Simulation summary

crystal & system & functional & remark & shortest O–Hf bond [angstrom] & maximum O–Hf bond length [angstrom] & oxygen–titanium bond distance to the adsorbate [angstrom] \\
\hline
hydroxylated monoclinic HfO2(-111), with 2.3 terminal OH and 2.3 bridging OH per nm² & surface O atom (bonded to 3 Hf, and to Ti of the adsorbate; 1.3 Å below the adsorbate-free surface's top heavy atom) beside the adsorbed product of the step O-Ti(OiPr)3* + H2O → O-Ti(OH)(OiPr)2* + iPrOH (earlier: Ti(OiPr)4 binds at O-H and loses OiPr as iPrOH), coverage 0.76 per nm² & r²SCAN+rVV10 & the product may have lower forms & 2.19 & 2.23 & 2.05 \\